LaSc2Ga6 (space group P6/mmm)
functional: r²SCAN
E_f: -0.6 eV atom⁻¹

Ca3InGa (space group Cmcm)
functional: r²SCAN
EFG V_zz (In): -1.67 ×10²¹ V/m²
η_Q(In): 0.03
magnitude of the In quadrupole coupling constant: 31.2 MHz
highest In NQR frequency: 5.20 MHz
EFG V_zz (Ga): -1.28 ×10²¹ V/m²
η_Q(Ga): 0.04